Simulation summary

Fe-Ga compound Fe₅Ga [Cmmm, orthorhombic] by DFT (r2SCAN) => E_form -0.07 eV per atom
Mg2HgTe2Se [Cmc21] by r2SCAN+rVV10 => mean atomic volume 31.5 Å³/atom
Mn-Fe-Sn compound MnFe₂Sn₃ [Cmmm, orthorhombic], (221) facet by DFT (r2SCAN) => workfunction 4.24 eV
YMnAl [Imma] by DFT (r2SCAN) => E_form -0.38 eV per atom